Simulation summary

formula	symmetry	system	functional	remark	result
orthorhombic CaLaNi2Si4	Amm2	-	PBEsol	-	bulk modulus 110 GPa
tetragonal Ni3Cu5	P4mm	uniaxial strain ∥ [110]: +2%, transverse dimensions constant	PBEsol	-	calculated band gap 0.0 eV
orthorhombic SrCaCu4O6	Pmm2	-	r²SCAN	-	calculated band gap 0.0 eV
tetragonal Cd2OSe	I-42d	-	r²SCAN	-	formation energy -0.9 eV per atom
orthorhombic La2Ti2HfZrPt4	C222	-	AM05	-	volume 21 Å³ per atom
monoclinic Ba2Au2Zn	C2/m	-1.6% (001) biaxial strain	r²SCAN	-	density of states within about 0.2 eV of the Fermi level 0.621 states/eV per atom; energy relative to the unstrained cell 1.709 meV/atom; mean in-plane stress, positive in tension -0.599 GPa
monoclinic Sn3Si3P8	Pm	-	PBEsol	-	formation energy 0.1 eV per atom
Hf2PtSe4Te2	Cm	-	MACE-MPA-0 (machine-learned potential)	doubtful: it includes the strain energy of another functional's geometry	formation energy -0.9 eV per atom
trigonal Fe9Al2Ge	P-3m1	-	r²SCAN	-	net magnetic moment 1.8 μB per atom
Ga4Al4N5As3	P3m1	-	r²SCAN	-	formation energy -0.5 eV per atom
orthorhombic Ti2CuAl	Pmmm	-	r²SCAN	-	density of states within about 0.2 eV of the Fermi level 0.780 states/eV per atom
orthorhombic RuWO5	Amm2	-0.75% (100) biaxial strain	PET-OMat-S (machine-learned potential)	-	energy relative to the unstrained cell 2.042 meV/atom; mean in-plane stress, positive in tension -3.426 GPa
monoclinic LuAu3As2	C2/m	using the LaAu3As2 cell parameters	r²SCAN	doubtful: a control may not isolate what it is meant to, or may not be quite as described	density of states within about 0.4 eV of the Fermi level 0.328 states/eV per atom
Pd4Cu3Ga	Fmmm	-	LDA	-	density of states within about 0.4 eV of the Fermi level 0.257 states/eV per atom
SbPS	P4/nmm	on the lattice of SbPSe	rev-vdW-DF2	-	density of states within about 0.2 eV of the Fermi level 0.368 states/eV per atom
triclinic C10H14N4NiO10	P-1	at 6 GPa	PBEsol+SOC	-	largest spin moment on one atom 1.542 μB; largest orbital moment on one atom, in size 0.115 μB